Computed values

F on O's site in a stack of monoclinic HfO2(010) between TiN(001) electrodes with 3.7 more O per nm² (2.0 Å from the electrode's outer plane at interface 1, at a site bonded to 2 Hf + 1 Ti, 9.4×10¹³ per cm²) was studied in LAK (remark: one site in one model; not checked against measurements), where its formation energy at the electrode's Fermi level (against F2 molecules and O2 molecules) equals -0.23 eV.